DFT results

Task: estimate the DFT-PBEsol result for the neutral V_Ge defect (10-fold site) in ordered Ta5Ge2.5Si0.5 [#22] (32-atom host supercell, chemical potentials taken from the elemental phases).
Answer: defect formation energy 4.02 eV

Task: estimate the rev-vdW-DF2 result for the neutral V_Si defect in Ga2CaBaSi2 [#194] (36-atom host supercell, chemical potentials taken from the elemental phases) (remark: doubtful: it includes the strain energy of another functional's geometry).
Answer: defect formation energy 1.43 eV